{"formula": "amorphous In-Ga oxide (In:Ga = 2:1)", "case": "O atom (bonded to 1 In and 2 Ga at 1.83 to 2.25 Å), defect-free, quenched sample 8", "xc": "r²SCAN with semicore states", "remark": "such values missed their lab check; a learned potential made the glass", "C_Q (e²qQ/h) of ¹⁷O [MHz]": 5.50}
{"formula": "amorphous gallium-zinc oxide (2:1 Ga:Zn)", "case": "O atom (bonded to 3 Ga; 3.03 Å from the defect) at an O vacancy holding two H (charge +2; as one H on metal and a hydroxyl; the missing O was bonded to 2 Ga and 1 Zn; nearest metals Ga at 1.8 Å, Ga at 1.9 Å, Zn at 3.2 Å, Ga at 3.4 Å and Ga at 3.5 Å)", "xc": "LAK on r²SCAN geometries", "remark": "such values missed their lab check; a learned potential made the glass", "C_Q (e²qQ/h) of ¹⁷O [MHz]": -4.09}